formula & case & theory & remark & result \\
\hline
model SiOCH: methylated a-SiO2, 2.8 Si-CH3 nm⁻², 1.4 OH nm⁻² & reaction Ru(tmm)(CO)3 → Ru(tmm)(CO)2* + CO (Ru(tmm)(CO)3 = tricarbonyl(trimethylenemethane)ruthenium) at a full inhibitor layer of acetic acid (bound by AcOH + OH* → C2H3O2* + H2O; 0.7 per nm²), 10 Pa gas pressure, 1.45 nm² cell & transition-state theory on optB88-vdW//r²SCAN+rVV10 & not checked against measurements; an unconfirmed saddle; one patch of a glass that a learned potential made; the slab may have a lower form; with estimated vibrations & Arrhenius Ea of the reaction from the adsorbed state at 250 °C 1.63 eV; log k (base 10, k in s⁻¹) for the surface reaction from the adsorbed state at 250 °C -2.6; log10 of the backward rate constant (s⁻¹) at 250 °C 10.1; log10 γ (γ = reaction probability per collision) at 250 °C -14.7 \\
bare W(110) & reaction Hf(OtBu)4 → C16H35HfO4* + H* (by C-H scission; Hf(OtBu)4 = tetrakis(tert-butoxo)hafnium) at a full inhibitor layer of butanethiol (bound by BuSH → C4H9* + S* + ½ H2; 2.7 per nm²), 1.48 nm² cell, gas at 10 Pa & transition-state theory on r²SCAN+rVV10 & not checked against measurements; an unconfirmed saddle; the inhibitors move aside, over an unknown barrier; with estimated vibrations & Arrhenius Ea of the reaction from the adsorbed state at 250 °C 1.47 eV; log10 of the pre-exponential factor for the reaction from the adsorbed state in s⁻¹ at 250 °C 9.7; log k (base 10, k in s⁻¹) for the surface reaction from the adsorbed state at 250 °C -4.5; log10 of the backward rate constant (s⁻¹) at 250 °C 5.4; log10 γ (γ = reaction probability per collision) at 250 °C -17.3 \\
β-Si3N4(0001) with 6.0 × 10¹⁴ cm⁻² OH and 6.0 × 10¹⁴ cm⁻² NH & reaction O-H* + Hf(NMe2)4 → O-Hf(NMe2)3* + HNMe2 (Hf(NMe2)4 = tetrakis(dimethylamido)hafnium) at a full inhibitor layer of (dimethylamino)trimethylsilane (bound by SiMe3(NMe2) + H* → SiC3H9* + C2H7N; 2.0 per nm²), less one molecule per cell,, 10 Pa gas pressure, 1.50 nm² cell & transition-state theory on ωB97M-V//r²SCAN+rVV10 & not checked against measurements; from a constrained structure, not a true saddle; the slab has a lower form; with estimated vibrations & Arrhenius Ea of the reaction from the adsorbed state at 250 °C 0.18 eV; log k (base 10, k in s⁻¹) for the surface reaction from the adsorbed state at 250 °C 11.4; log10 of the backward rate constant (s⁻¹) at 250 °C 2.8; log10 γ (γ = reaction probability per collision) at 250 °C 0.0 \\
amorphous HfO2 with 6.7 OH/nm² & reaction O-H* + Hf(OtBu)4 → O-Hf(OtBu)3* + tBuOH (Hf(OtBu)4 = tetrakis(tert-butoxo)hafnium) at a full inhibitor layer of (dimethylamino)trimethylsilane (bound by SiMe3(NMe2) + H* → SiC3H9* + C2H7N; 2.5 per nm²), less one molecule per cell,, 10 Pa gas pressure, 1.19 nm² cell & transition-state theory on ωB97M-V//r²SCAN+rVV10 & not checked against measurements; crowded by its periodic images; one patch of a glass that a learned potential made; with estimated vibrations & Arrhenius Ea of the reaction from the adsorbed state at 250 °C 1.46 eV; log k (base 10, k in s⁻¹) for the surface reaction from the adsorbed state at 250 °C -4.1 \\
amorphous Al2O3 with 7.2 OH per nm² & reaction O-H* + MoO2Cl2 → O-MoO2Cl* + HCl at a full inhibitor layer of 1,2,4-triazole (bound by triazole + OH* → C2H2N3* + H2O; 2.7 per nm²), less one molecule per cell,, 1.11 nm² cell, gas at 10 Pa & transition-state theory on optB88-vdW//r²SCAN+rVV10 & not checked against measurements; one patch of a glass that a learned potential made; the slab has a lower form; with estimated vibrations & Arrhenius Ea of the reaction from the adsorbed state at 400 °C 0.67 eV; log k (base 10, k in s⁻¹) for the surface reaction from the adsorbed state at 400 °C 8.2; log10 γ (γ = reaction probability per collision) at 400 °C 0.0 \\
clean TiN(100) surface & reaction W(CO)6 → W(CO)5* + CO*, 10 Pa gas pressure, 1.16 nm² cell & transition-state theory on r²SCAN+rVV10 & this method missed its lab check on sticking probabilities & Arrhenius Ea of the reaction from the adsorbed state at 250 °C 0.56 eV; log10 of the pre-exponential factor for the reaction from the adsorbed state in s⁻¹ at 250 °C 13.7; log k (base 10, k in s⁻¹) for the surface reaction from the adsorbed state at 250 °C 8.3; log10 of the backward rate constant (s⁻¹) at 250 °C 7.1; log10 of the forward turnover frequency in s⁻¹ at 250 °C, neglecting the reverse reaction 4.1 \\
bare ruthenium(0001) & reaction HfCp(NMe2)3 → C11H22HfN3* + H* (by C-H scission; HfCp(NMe2)3 = (cyclopentadienyl)tris(dimethylamido)hafnium) at a full inhibitor layer of pivalic acid (bound by tBuCOOH → C5H9O2* + ½ H2; 3.8 per nm²), 10 Pa gas pressure, 1.57 nm² cell & transition-state theory on rev-vdW-DF2//r²SCAN+rVV10 & not checked against measurements; with estimated vibrations & Arrhenius Ea of the reaction from the adsorbed state at 250 °C 2.05 eV; log k (base 10, k in s⁻¹) for the surface reaction from the adsorbed state at 250 °C -11.3; log10 γ (γ = reaction probability per collision) at 250 °C -26.3 \\
clean C54-TiSi2(001) & reaction SiMe2(NMe2)2 → SiMe2(NMe2)* + NMe2* (with further changes of bonds; SiMe2(NMe2)2 = bis(dimethylamino)dimethylsilane), 10 Pa gas pressure, 1.57 nm² cell & transition-state theory on optB88-vdW//r²SCAN+rVV10 & r2SCAN+rVV10 missed its lab check on sticking probabilities; a lower path may exist; other bonds change too; the slab has a lower form & Arrhenius Ea of the reaction from the adsorbed state at 250 °C 0.42 eV; log k (base 10, k in s⁻¹) for the surface reaction from the adsorbed state at 250 °C 7.1; log10 of the backward rate constant (s⁻¹) at 250 °C 1.1; log10 of the forward turnover frequency in s⁻¹ at 250 °C, neglecting the reverse reaction 3.5 \\
bare copper(111) & reaction SiH3(NiPr2) → SiH2(NiPr2)* + H* (SiH3(NiPr2) = (diisopropylamino)silane) at a full inhibitor layer of butanethiol (bound by BuSH → C4H9S* + ½ H2; 6.1 per nm²), less one molecule per cell,, 10 Pa gas pressure, 1.48 nm² cell & transition-state theory on rev-vdW-DF2//r²SCAN+rVV10 & not checked against measurements; with estimated vibrations & Arrhenius Ea of the reaction from the adsorbed state at 250 °C 2.24 eV; log k (base 10, k in s⁻¹) for the surface reaction from the adsorbed state at 250 °C -9.2; log10 of the backward rate constant (s⁻¹) at 250 °C 8.4; log10 γ (γ = reaction probability per collision) at 250 °C -23.4 \\